First-principles data

Cs2S(100)/CaO(100) heterojunction by r2SCAN+rVV10 with HSE06 band edges -> VBO (film relative to the substrate) 1.11 eV, CBO (film relative to the substrate) -0.986 eV
Ia-3 Gd2O3(110) on P42/mnm TiO2(100) by r2SCAN+rVV10 with HSE06 band edges (remark: 4f levels left out) -> VBO (film relative to the substrate) -0.306 eV, CBO (film relative to the substrate) 1.71 eV
BaO(100)/CaO(100) heterojunction by r2SCAN+rVV10 with HSE06 band edges -> VBO (film relative to the substrate) 1.14 eV, CBO (film relative to the substrate) -0.941 eV
SiSe2(110)/tetragonal PbTiO3(100) heterojunction by r2SCAN+rVV10 with HSE06 band edges -> VBO (film relative to the substrate) -0.328 eV, CBO (film relative to the substrate) -0.529 eV
CuCrO2(1-102)/BaSb2O6(11-20) heterojunction by r2SCAN+rVV10 with HSE06 band edges -> VBO (film relative to the substrate) 2.61 eV, CBO (film relative to the substrate) 1.00 eV
MnF2(100)/cubic C(100) heterojunction by r2SCAN+rVV10 with HSE06 band edges -> VBO (film relative to the substrate) 0.0452 eV, CBO (film relative to the substrate) -0.442 eV
Cu2O(110)/Si(110) heterojunction, fit 2 by r2SCAN+rVV10 with HSE06 band edges -> VBO (film relative to the substrate) -0.654 eV, CBO (film relative to the substrate) 0.182 eV
monoclinic HfZrO4(102) [ferroelectric hafnia (210)]/YTaO4(001) heterojunction, fit 2 by r2SCAN+rVV10 with HSE06 band edges -> VBO (film relative to the substrate) 0.736 eV, CBO (film relative to the substrate) 0.824 eV